Simulation summary

crystal & space group & method & remark & enthalpy of mixing ΔH_mix from the I-4 end members MgBeSn2P4 and MgBePb2P4 [meV atom⁻¹] \\
\hline
MgBeSnPbP4 & I-4 & DFT-LDA & doubtful: it includes the strain energy of another functional's geometry & 5.939 \\